Computed values

[DFT-r2SCAN] Ge1 Hf4 Si3 Ti2 in Amm2: transverse speed of sound in a polycrystal = 3.396 km/s, elastic Debye temperature = 432.3 K
[SCAN] Mg5 O6 Sr1 in C2/m (remark: doubtful: it includes the strain energy of another functional's geometry): formation energy = -2.90 eV/atom